formula & space group & method & heat of formation [eV atom⁻¹] \\
\hline
Ti3Mo2Cu5 & No. 156 & PET-OMat-S (machine-learned potential) & 0.15 \\
CeCoO3 & No. 167 & DFT (PBEsol) & -2.32 \\